First-principles data

When cubic KBr (100) deposited on tetragonal BaHI (001), fit 2 is calculated with r2SCAN+rVV10, the ideal work of separation is 0.145 J/m^2, the smallest cross-interface atomic separation is 3.79 angstrom and the interface dipole Δ is -0.250 eV. When C2/c Nb2O5(100) on Fd-3m CoAl2O4(111) is calculated with r2SCAN+rVV10, the ideal work of separation is 1.58 J/m^2, the smallest cross-interface atomic separation is 1.82 angstrom and the interface dipole Δ is -1.03 eV. When orthorhombic CaSnO3 (001) deposited on tetragonal CuGaSe2 (110), fit 2 is calculated with r2SCAN+rVV10, the ideal work of separation is 1.12 J/m^2, the smallest cross-interface atomic separation is 1.90 angstrom and the interface dipole Δ is -0.890 eV. We ran r2SCAN+rVV10 on Fm-3m MgO(100) on Fd-3m Ge(100), fit 3 and found that its ideal work of separation is 0.358 J/m^2, its smallest cross-interface atomic separation is 2.85 angstrom and its interface dipole Δ is -0.309 eV. When body-centered cubic W (110) deposited on cubic ZrRu (110) is calculated with r2SCAN+rVV10, the ideal work of separation is 5.80 J/m^2, the smallest cross-interface atomic separation is 2.74 angstrom and the work function difference (film minus the substrate) is 0.498 eV. When cubic YB12 (100) deposited on cubic SrO (100) is calculated with r2SCAN+rVV10 (remark: this method failed a lab check: work of separation), the ideal work of separation is 1.84 J/m^2. When tetragonal TiSb2 (110) deposited on hexagonal AlN (10-10), fit 2 is calculated with r2SCAN+rVV10 (remark: this method failed a lab check: work of separation), the ideal work of separation is 1.55 J/m^2. When face-centered cubic Al (110) deposited on cubic CdF2 (110), fit 3 is calculated with r2SCAN+rVV10 (remark: this method failed a lab check: work of separation), the ideal work of separation is 1.62 J/m^2. We ran r2SCAN+rVV10 on α-Li2O (111) deposited on layered LiNbO2 (0001) and found that its ideal work of separation is 1.42 J/m^2, its smallest cross-interface atomic separation is 1.86 angstrom and its interface dipole Δ is 0.996 eV. We ran r2SCAN+rVV10 on hexagonal Ru (0001) deposited on cubic LuMg (111) and found that its ideal work of separation is 3.73 J/m^2, its smallest cross-interface atomic separation is 2.67 angstrom and its work function difference (film minus the substrate) is 2.26 eV. When cubic ZnS (100) deposited on orthorhombic SrCO3 (101) is calculated with r2SCAN+rVV10, the ideal work of separation is 0.798 J/m^2, the smallest cross-interface atomic separation is 2.01 angstrom and the interface dipole Δ is 1.39 eV. When rhombohedral RbSmO2 (0001) deposited on orthorhombic CaSc2O4 (100) is calculated with r2SCAN+rVV10, the ideal work of separation is 1.03 J/m^2, the smallest cross-interface atomic separation is 2.29 angstrom and the interface dipole Δ is -2.59 eV.